DFT results

r2SCAN+rVV10 run on Sr2CaInN (space group P4/mmm) finished: net spin moment = 0.00 Bohr magnetons per atom
DFT-r2SCAN run on Ti2NbCo3 (space group Imma) finished: net spin moment = 0.63 Bohr magnetons per atom
r2SCAN+rVV10 run on Rb3Y2TiTe6 (space group C2/m) finished: net spin moment = 0.08 Bohr magnetons per atom
r2SCAN+rVV10 run on AgBrF5 (space group P-1) finished: net spin moment = 0.00 Bohr magnetons per atom
DFT-r2SCAN run on Co3Ir2 (space group R-3m) finished: net spin moment = 1.38 Bohr magnetons per atom
DFT-r2SCAN run on Fe3RuRh6 (space group P21/m) finished: net spin moment = 0.00 Bohr magnetons per atom
r2SCAN+rVV10 run on Rb3AcPu2S6 (space group C2/m) finished: net spin moment = 0.83 Bohr magnetons per atom
DFT-r2SCAN run on Ba2Bi2CuMgF14 (space group C2/c) finished: net spin moment = 0.05 Bohr magnetons per atom